| Compound | System | Theory | Remark | EB(Zn 2p) − ⟨EB(Zn 2p, defect-free film)⟩ [eV] |
|---|---|---|---|---|
| InGaZnO4 (amorphous, low density, 5.24 g/cm³) | Zn atom (with a share of the trapped electrons; neighbours O at 1.95, 1.97 and 1.99 Å; nearest metal Ga at 2.44 Å; 1.52 Å from the defect) at an O vacancy (charge 0; the missing O was bonded to 2 Ga and 1 Zn; nearest metals Zn at 1.5 Å, Ga at 1.5 Å, Ga at 2.6 Å, In at 3.3 Å and In at 3.8 Å) | r²SCAN ΔSCF | not checked against measurements; a learned potential made the glass; includes a lasting rearrangement of the glass | -0.48 |